Computed values

Ag$_{5}$Pt$_{3}$ (R$\bar{3}$m, rhombohedral)
functional: r²SCAN
nearest neighbours (Ag–Ag): 2.83 Å
nearest neighbours (Pt–Ag): 2.83 Å
nearest neighbours (Pt–Pt): 2.83 Å

InAg$_{2}$CsBr$_{6}$ (R3, rhombohedral)
functional: r²SCAN+rVV10
electron mass (in the ab plane): 0.32 m_e
electron mass (along c): 0.46 m_e

Ba2Au4ZnIn3 (P-4m2)
functional: r²SCAN
resistivity times mean free path along worst axis: 21.5 ×10⁻¹⁶ Ω m²

FeNi3 (Cmmm)
functional: r²SCAN
absorption of a small sphere in water (400 to 700 nm): 13 μm²/μm³
absorption of a small sphere in water (700 to 1350 nm): 4.2 μm²/μm³

VPdTe$_{6}$ (P$\bar{1}$, triclinic)
functional: r²SCAN+rVV10
formation energy: -0.22 eV/atom

V$_{2}$NiO$_{6}$ (C2/c, monoclinic)
functional: r²SCAN+U
elastic constant (C46): -6.0 GPa

CdPdCs$_{2}$H$_{6}$ (Fm$\bar{3}$m, cubic)
functional: r²SCAN shifted to the HSE06 gap
direct absorption at 589 nm: 12 per μm
efficiency of an ideal solar cell 0.5 μm thick by direct absorption: 23.1 %

Ca$_{6}$N$_{3}$IF$_{2}$ (P$\bar{3}$m1, trigonal)
functional: r²SCAN
electron density of states mass: 0.48 m_e
effective density of conduction states at 300 K: 8.5e+18 per cm³
distance to the next conduction band: 0.38 eV
hole mass: 1.1 m_e
hole density of states mass: 2.2 m_e
effective density of valence states at 300 K: 8.1e+19 per cm³

AuCa$_{2}$Ba (Immm, orthorhombic)
functional: r²SCAN
mean Bader charge (Ba): 0.95 e
mean Bader charge (Ca): 0.66 e
mean Bader charge (Au): -2.27 e

Co$_{6}$Sc$_{12}$Sb (Im$\bar{3}$, cubic)
functional: r²SCAN
remark: metallic, and in good metals electrons carry most of the heat
bulk over shear modulus: 1.96
longitudinal sound speed: 5.32 km/s
transverse sound speed: 2.93 km/s
mean sound speed: 3.27 km/s
Debye temperature: 364 K
minimum lattice thermal conductivity: 0.87 W/(m K)

C$_{22}$H$_{28}$CuN$_{2}$O$_{10}$ (P$\bar{1}$, triclinic)
functional: r²SCAN+rVV10
Curie Weiss temperature: -0.91 K

ordered Sr$_{2}$Ga$_{0.5}$Al$_{0.5}$ (P4/mmm, tetragonal)
functional: r²SCAN
resistivity times mean free path along worst axis: 81.5 ×10⁻¹⁶ Ω m²
spin polarisation of current: 1 %

Ta2RhB2 (P4/mbm)
functional: r²SCAN
resistivity times mean free path along worst axis: 18.6 ×10⁻¹⁶ Ω m²

Ni$_{2}$BaF$_{8}$ (C2, monoclinic)
functional: HSE06
calculated least direct gap: 2.99 eV

SnAg$_{5}$Sr$_{6}$ (Cmmm, orthorhombic)
functional: r²SCAN
states at the Fermi level per eV per atom of its element (Sr 4d): 0.68
states at the Fermi level per eV per atom of its element (Ag 4d): 0.026
states at the Fermi level per eV per atom of its element (Sn 5s): 0.026
states at the Fermi level per eV per atom of its element (Sn 5p): 0.57

AlRhFeMn (P$\bar{4}$m2, tetragonal)
functional: r²SCAN
mean Bader charge (Mn): 0.59 e
mean Bader charge (Fe): -0.35 e
mean Bader charge (Rh): -1.93 e
mean Bader charge (Al): 1.69 e